Calculated properties

When a complex of interstitial H and a N-on-O substitution in monoclinic zirconium(IV) oxide (charge -1, spin 1/2, on the O site with 3 Zr at a mean 2.09 Å, about C1 symmetry, nucleus: Zr with 6 O at 2.13 to 2.28 Å, 1 N at 2.17 Å and 1 H at 2.41 Å, with the most spin) is calculated with HSE (remark: hardly checked against measurements for such a metal; this charge is never the stable one; the orbital term is left out, and may be large; the isotropic part lacks core polarization), the Zr-91 spin-dipolar hyperfine constant A$_{dip}$ (A∥ = A$_{iso}$ + 2A_dip) is -9.01 MHz.